Calculated properties

According to r²SCAN, Ta3Ru (Pm-3n) has a mean atoms-in-molecules (AIM) charge on Ta of 0.59 e and a mean atoms-in-molecules (AIM) charge on Ru of -1.78 e.
At the r²SCAN+rVV10 level, RbMgZrSe₃ (P2₁/m, No. 11) shows a magnetization M of 0.00 μB per atom.
At the r²SCAN level, Nb6CoSn2 (P-62m) shows an average Bader volume per Nb atom of 17.0 Å³, an average Bader volume per Co atom of 15.7 Å³ and an average Bader volume per Sn atom of 23.3 Å³.
According to r²SCAN, Ca₃Pd₃Ge₂ (Pnma, No. 62) has a rigidity modulus of 26.1 GPa, a Young's modulus of 69.2 GPa, a Poisson ratio of 0.33, a ρ of 5.69 g cm⁻³, a bulk modulus (K) of 65.9 GPa and an elastic anisotropy (universal index) of 0.13.
According to r²SCAN, Fe₃Cr₁₂S₂₀ (P1̄, No. 2) has a single-crystal elastic constant C24 of -5.3 GPa, a single-crystal elastic constant C25 of 3.8 GPa, a single-crystal elastic constant C26 of 12.4 GPa, a single-crystal elastic constant C34 of -1.1 GPa, a single-crystal elastic constant C35 of 4.3 GPa and a single-crystal elastic constant C36 of 1.1 GPa.
At the r²SCAN level, Zr₂Ni₂P₃ (C2/m, No. 12) shows a mean atomic volume of 15.1 Å3/atom.
At the r²SCAN level, Yb₂(CN₂)₃ (R3̄c, No. 167) shows a spontaneous magnetization of 0.14 T.
At the r²SCAN shifted to the HSE06 gap level, Tl₂PuO₂F₄ (C2/m, No. 12) shows a n at 589 nm along the indicatrix axis 36° from the crystallographic c axis of 1.83, a refractive index along the b axis at 589 nm of 1.84 and a refractive index at 589 nm in a direction 36° from the a axis of 2.03.
According to r²SCAN, Ag5Bi2O6 (P-31m) has a ΔEf of -0.58 eV atom⁻¹.
According to r²SCAN, BaRh₂Zn (Pmmn, No. 59) has a magnetization M of 0.08 μB per atom.
According to r²SCAN, CrRh₂O₆ (P3̄1m, No. 162) has an imaginary dielectric function ε2 (interband only) at 3 eV of 7.7 and an imaginary dielectric function ε2 (interband only) at 5 eV of 7.1.
At the r²SCAN+U level, YFePoO₆ (P3̄1c, No. 163) shows an average Bader volume per Y atom of 13.0 Å³, an average Bader volume per Fe atom of 7.6 Å³, an average Bader volume per Po atom of 11.6 Å³ and an average Bader volume per O atom of 14.3 Å³.
According to r²SCAN, Sr₃Pt₂Sn₃ (Cmcm, No. 63) has a reflectivity at 450 nm of 46 %, a reflectivity at 550 nm of 43 %, a reflectivity at 633 nm of 45 % and a reflectivity at 650 nm of 46 %.
At the HSE level, Ba₂Sb₄SiS₁₀ (P4₂/mbc, No. 135) shows a theoretical direct band gap of 2.08 eV, a theoretical energy gap including spin-orbit interaction of 2.06 eV and a theoretical lowest direct energy gap with spin–orbit effects of 2.06 eV.
At the r²SCAN level, Mn₂Fe (Cmcm, No. 63) shows an average Bader volume per Mn atom of 12.8 Å³ and an average Bader volume per Fe atom of 13.2 Å³.
At the r²SCAN level, AgCu₂RuF₈ (P1̄, No. 2) shows a mean atomic volume of 13.1 Å3/atom.
At the r²SCAN level, Ba₂Zn₁₅Al₂ (R3̄m, No. 166) shows an imaginary dielectric function ε2 (interband only) at 0.5 eV of 99, an imaginary dielectric function ε2 (interband only) at 0.75 eV of 76, an imaginary dielectric function ε2 (interband only) at 1 eV of 62, an imaginary dielectric function ε2 (interband only) at 1.25 eV of 55, an imaginary dielectric function ε2 (interband only) at 1.5 eV of 52 and an imaginary dielectric function ε2 (interband only) at 2 eV of 41.
At the r²SCAN+U+rVV10 level, LiV₂Br₆ (P3̄1m, No. 162) shows a closest V–Br contact distance of 2.59 Å and a closest Li–Br contact distance of 2.75 Å.
At the r²SCAN level, Ca₂PdPt (Fm3̄m, No. 225) shows a per-atom electron population of the occupied Pd(4d) states of 9.7, an occupied Pd 4d band center relative to the Fermi level of -2.56 eV, a per-atom electron population of the occupied Pt(5d) states of 9.5 and an occupied Pt 5d band center relative to the Fermi level of -2.73 eV.
According to r²SCAN, Pb₂GdAl₃O₈ (Pn3̄m, No. 224) has an effective mass of electrons of 0.78 m₀.
According to r²SCAN, Co₂NiPtAl₄ (R3̄m, No. 166) has a ΔEf of -0.71 eV atom⁻¹.
According to r²SCAN+U, BaFe₄Ti₂O₁₁ (C2/c, No. 15) has an effective mass of electrons of 3.30 m₀.
At the r²SCAN level, Ba₃Pd₃Au₂ (Cmcm, No. 63) shows a Ba-5d N(EF) per eV per Ba atom of 0.39, a Pd-4d N(EF) per eV per Pd atom of 0.23 and an Au-5d N(EF) per eV per Au atom of 0.076.
At the r²SCAN level, Y2Pt4ZnSi3 (P-4m2) shows an unscreened intraband plasma energy of 4.65 eV, a lowest bare plasma energy over all polarisations of 3.36 eV, a position of the lowest plasmon resonance of 17.92 eV, a LSPR quality factor −ε′/ε″ (λ = 633 nm) of 0.43, an αs (opaque sample) of 41 % and a VLT (10 nm film) of 41 %.